Simulation summary

Within Boltzmann equation in PET-MAD, on a structure that the potential relaxed and DFT didn't, ZnAl10O16 (R3m) (temperature: 300, grain: 20) is found to have a mean lattice thermal conductivity in grains of 20 nm at 300 K by the Boltzmann equation in a learned potential of 5.19 W/(m K). Within r2SCAN's bands fitted to HSE06's (with spin-orbit coupling), GaSi2As (R3m) is found to have a band gap of the bands used, in HSE06 with spin-orbit coupling, negative for an overlap of 0.42 eV. Within r2SCAN+D4, Sb4O5F2 (P21/c) is found to have a magnetic moment of 0.0 μB/atom. GaSn2Ge2 (I-4) (wavelength: 633, thickness: 10) was studied in r2SCAN+rVV10, for the best-conducting or the mean polarisation (remark: above a zero of ε1 at 1.28 eV that is too damped to count), where its energy of the lowest plasmon for the best-conducting or the mean polarisation equals 14.31 eV.